Computed values

* TaWSb₂ (P-4m2), no spin: DFT (r2SCAN) energy of formation 1.47 eV per atom
* GaSe₃S₃Cl₃ (P-1): r²SCAN+D4 energy of formation -0.52 eV per atom